crystal; space group; case; theory; remark; result; experimental value
Pb3 Si3 Sn2; Cmm2; ε_biax = +0.5% in the (001) plane; PET-MAD-S 1.6 (machine-learned potential); -; "E_strain 0.289 meV/atom; mean biaxial stress (tension positive) 0.299 GPa"; -
K2 O4 Si1 Sr1; I4̄2m; -; DFT (PBEsol); doubtful; reciprocal of the direction-averaged inverse hole effective mass 2.585 m0; -
MgVSi; P4/nmm; at 4 GPa; MS-PBEl; -; average volume per atom 15.8 Å^3/atom; -
Al3 As4 In2 P1; I4̄m2; -; r2SCAN+D3(BJ); -; calculated VBM–CBM gap 1.52 eV; -
Cs1 O3 Rb1 Sn2; R3̄m; -; HISS; -; calculated VBM–CBM gap 1.99 eV; -
Al1 B2 N3; P3m1; -; PET-OMAD-S (machine-learned potential); -; "mean κ_lat (T = 300 K) 110.9 W m-1 K-1; phonon thermal conductivity perpendicular to the c-axis at 300 K 130.1 W m-1 K-1; c-axis phonon thermal conductivity κ_ph at T = 300 K 72.45 W m-1 K-1; orientation-averaged phonon thermal conductivity at 300 K for isotopically pure material 118.7 W m-1 K-1"; -
PbMg3Zn2Se6; Cm; -; DFT (PBEsol); -; "θ_D^el 204.8 K; reciprocal of the direction-averaged inverse hole effective mass 1.153 m0"; -
VFe2Ni; P4/mmm; at 2.5 GPa; AM05; doubtful; "electronic DOS in a window of about ±0.2 eV centered on the Fermi energy 0.893 states/eV per atom; mean Fermi speed 2.837 10⁵ m/s; spin polarization near the Fermi level -19.76 %; maximum site-projected spin moment 1.551 μ_B"; -
Cu1 Ir1 W1; P4/nmm; -; DFT (PBEsol); -; "C33 309.1 GPa; C44 124.5 GPa; orientationally averaged unscreened plasma frequency 5.877 eV; Drude plasma frequency for light polarized in the basal plane 6.553 eV; ħω_p,c 4.211 eV; directionally averaged resistivity–mean free path product 7.726 10⁻¹⁶ Ω m²"; -
A15 Ti₃Pd; -; -; DFT (PBEsol); -; average volume per atom 15.6 Å^3/atom; -
Cu1 N2 P1; I4̄2d; ε_[001] = -1.2%, uniaxial; HSE06 hybrid DFT; -; calculated VBM–CBM gap 3.26 eV; -
In5 Mg1 O8; F4̄3m; -; HISS; -; electronic DOS in a window of about ±0.4 eV centered on the Fermi energy 0.071 states/eV per atom; -
Al3 Cu2 W3; P3m1; -; PET-OMat-S (machine-learned potential); -; "C44 46.85 GPa; Poisson's ratio from the Hill-averaged bulk and shear moduli 0.359; polycrystalline longitudinal sound velocity 4.549 km/s; shear sound speed (polycrystalline) 2.133 km/s; θ_D^el 284.7 K"; -
Sc2ZnAl3; R-3m; +0.75% biaxial strain in the (0001) plane; DFT (PBEsol); without LO-TO splitting; maximum zone-center phonon frequency (no LO-TO splitting) 439 cm^-1; -
Ba1 Cd2 O3; Immm; -; MACE-MPA-0 (machine-learned potential); -; bulk modulus 93 GPa; -
palladium; Fm3̄m; ε_[111] = +0.8%, uniaxial; BLYP; -; "electronic DOS in a window of about ±0.2 eV centered on the Fermi energy 2.499 states/eV per atom; mean Fermi speed 2.532 10⁵ m/s; orientationally averaged unscreened plasma frequency 6.500 eV; Drude plasma frequency for light polarized in the basal plane 6.537 eV; ħω_p,c 6.424 eV; directionally averaged resistivity–mean free path product 4.898 10⁻¹⁶ Ω m²"; unstrained Pd (Fm-3m): plasma energy = 6.5 eV (crystalline, Drude fit), plasma energy = 6.5 eV (crystalline, Drude range up to 0.16 eV, damping 0.16 eV, optical)
In2 O5 Zn2; R3m; -; r2SCAN meta-GGA; -; reciprocal of the direction-averaged inverse hole effective mass 1.928 m0; -
Ga3 Hf2 Zr1; Cmmm; ε_biax = +0.75% in the (001) plane; r2SCAN meta-GGA; -; lowest q = 0 optical phonon frequency ν_opt (minus sign if imaginary) 108.9 cm^-1; -
barium titanium oxide; Amm2; shear strain of +2.25% between the [001] and [010] directions; DFT (PBEsol); -; "lowest q = 0 optical phonon frequency ν_opt (minus sign if imaginary) -73.18 cm^-1; direction-averaged optical dielectric constant 6.068; polarization-averaged long-wavelength refractive index 2.463"; "unstrained BaTiO3 (P4mm): electronic permittivity = 5.76 (square of refractive index); unstrained BaTiO3 (orthorhombic, Amm2): refractive index = 2.395 (at 589 nm, least principal value)"
K2 O6 Te1 Zr1; Fm3̄m; -; r2SCAN+D3(BJ); -; average electron effective mass 0.41 m0; -
LiScAuGa; F-43m; -; PET-OMat-S (machine-learned potential); -; "lowest q = 0 optical phonon frequency ν_opt (minus sign if imaginary) 136.8 cm^-1; mean κ_lat (T = 300 K) 5.027 W m-1 K-1; orientation-averaged phonon thermal conductivity at 300 K for isotopically pure material 5.071 W m-1 K-1"; -
A15 V₃Al; -; ε_[110] = -0.75%, uniaxial; DFT-LDA; -; "electronic DOS in a window of about ±0.2 eV centered on the Fermi energy 1.585 states/eV per atom; maximum site-projected spin moment 0.000 μ_B"; -
Cu2 In1 Pt1; I4/mmm; at the lattice parameters of Rh₂PtIn; HSE06 hybrid DFT; -; "electronic DOS in a window of about ±0.2 eV centered on the Fermi energy 0.274 states/eV per atom; mean Fermi speed 12.73 10⁵ m/s"; -
MgCN2; P63/mmc; -; HSE06 hybrid DFT; -; calculated VBM–CBM gap 4.99 eV; -